BiPt4Dy4Sb3 (space group P-43m, no. 215) | PET-OMat-S (machine-learned potential) | vt (polycrystal): 2.096 km s⁻¹ | Debye temperature from elastic constants: 239.8 K
Co4VTiTa6 (space group Amm2, no. 38) | PET-OMat-S (machine-learned potential) | vt (polycrystal): 2.147 km s⁻¹ | Debye temperature from elastic constants: 291.4 K
YScLi2Se4 (space group P2/m, no. 10) | PBEsol | vt (polycrystal): 2.582 km s⁻¹ | Debye temperature from elastic constants: 308.6 K
Co3PtSi8 (space group Pm-3m) | PET-OMat-S (machine-learned potential) | vt (polycrystal): 3.030 km s⁻¹ | Debye temperature from elastic constants: 424.3 K
Ru3As2P10 (space group P1, no. 1) | SevenNet-l3i5 (machine-learned potential) | vt (polycrystal): 2.994 km s⁻¹ | Debye temperature from elastic constants: 394.2 K
Pd2LaEuSb2 (space group P-3m1, no. 164) | PBEsol | vt (polycrystal): 1.849 km s⁻¹ | Debye temperature from elastic constants: 212.9 K
In4AsPSb2 (space group Cm, no. 8) | BEEF-vdW | vt (polycrystal): 2.049 km s⁻¹ | Debye temperature from elastic constants: 212.4 K
YAgSe2 (space group C2/m) | PBEsol | vt (polycrystal): 1.832 km s⁻¹ | Debye temperature from elastic constants: 209.3 K